r²SCAN run on Sc3Ni2Cu [P-3m1] (remark: metallic, and in good metals electrons carry most of the heat) finished: B/G = 2.42, longitudinal elastic wave velocity (v_l) = 5.58 km/s, shear wave velocity = 2.88 km/s, average sound velocity = 3.22 km/s, Debye temperature = 381 K, κ_ph,min = 0.99 W/m·K
r2SCAN+rVV10 run on ZnHoCsTe3 [Cmcm, No. 63] finished: B/G = 1.54, longitudinal elastic wave velocity (v_l) = 2.73 km/s, shear wave velocity = 1.61 km/s, average sound velocity = 1.79 km/s, Debye temperature = 162 K, κ_ph,min = 0.31 W/m·K
r2SCAN+rVV10 run on Ag2BeSnTe4 [I-42m] finished: B/G = 2.99, longitudinal elastic wave velocity (v_l) = 3.43 km/s, shear wave velocity = 1.65 km/s, average sound velocity = 1.85 km/s, Debye temperature = 178 K, κ_ph,min = 0.39 W/m·K
r2SCAN+rVV10 run on Au3F8 [P21/c] finished: B/G = 2.59, longitudinal elastic wave velocity (v_l) = 2.50 km/s, shear wave velocity = 1.26 km/s, average sound velocity = 1.41 km/s, Debye temperature = 175 K, κ_ph,min = 0.48 W/m·K
r²SCAN run on Al2Ga3Ti3 [Pmmm, No. 47] (remark: metallic, and in good metals electrons carry most of the heat) finished: B/G = 1.46, longitudinal elastic wave velocity (v_l) = 6.46 km/s, shear wave velocity = 3.87 km/s, average sound velocity = 4.28 km/s, Debye temperature = 511 K, κ_ph,min = 1.3 W/m·K
r²SCAN run on Au5Cs7O2 [Immm, No. 71] finished: B/G = 1.99, longitudinal elastic wave velocity (v_l) = 2.06 km/s, shear wave velocity = 1.13 km/s, average sound velocity = 1.26 km/s, Debye temperature = 114 K, κ_ph,min = 0.22 W/m·K
r²SCAN run on CrAl2S4 [P-1, No. 2] finished: B/G = 1.70, longitudinal elastic wave velocity (v_l) = 6.34 km/s, shear wave velocity = 3.64 km/s, average sound velocity = 4.04 km/s, Debye temperature = 461 K, κ_ph,min = 1.1 W/m·K
r²SCAN run on Ba8SrPt4 [C2/m] (remark: metallic, and in good metals electrons carry most of the heat) finished: B/G = 2.20, longitudinal elastic wave velocity (v_l) = 2.35 km/s, shear wave velocity = 1.25 km/s, average sound velocity = 1.40 km/s, Debye temperature = 116 K, κ_ph,min = 0.21 W/m·K
r2SCAN+rVV10 run on C10H12N8S2Zn [C2/c, No. 15] finished: B/G = 3.30, longitudinal elastic wave velocity (v_l) = 3.32 km/s, shear wave velocity = 1.54 km/s, average sound velocity = 1.73 km/s, Debye temperature = 228 K, κ_ph,min = 0.69 W/m·K
r²SCAN run on Pd3Se4 [C2/m, No. 12] (remark: metallic, and in good metals electrons carry most of the heat) finished: B/G = 3.33, longitudinal elastic wave velocity (v_l) = 3.85 km/s, shear wave velocity = 1.78 km/s, average sound velocity = 2.01 km/s, Debye temperature = 221 K, κ_ph,min = 0.57 W/m·K
r²SCAN run on Sr3MgGa2 [P4/mmm] (remark: metallic, and in good metals electrons carry most of the heat) finished: B/G = 1.48, longitudinal elastic wave velocity (v_l) = 3.77 km/s, shear wave velocity = 2.25 km/s, average sound velocity = 2.49 km/s, Debye temperature = 235 K, κ_ph,min = 0.46 W/m·K
r²SCAN run on Al3Cu2IrSc3 [P-62m, No. 189] (remark: metallic, and in good metals electrons carry most of the heat) finished: B/G = 2.70, longitudinal elastic wave velocity (v_l) = 5.39 km/s, shear wave velocity = 2.68 km/s, average sound velocity = 3.01 km/s, Debye temperature = 349 K, κ_ph,min = 0.91 W/m·K